Calculated properties

| formula | system | functional | remark | isotropic hyperfine parameter a(⁶⁹Ga) [MHz] | Ga-69 dipolar hyperfine constant A_dip (A∥ = A_iso + 2A_dip) [MHz] |
|---|---|---|---|---|---|
| GaN (gallium mononitride) | defect pair of manganese on the gallium site and the lithium interstitial, charge 0, spin 5/2, about Cs symmetry, nucleus: Ga with 4 N at 1.92 to 1.96 Å, 3.18 Å from the atom with the most spin, mean of 2 alike | PBEsol on HSE06 geometries | the isotropic part lacks core polarization | 9.61 | 0.55 |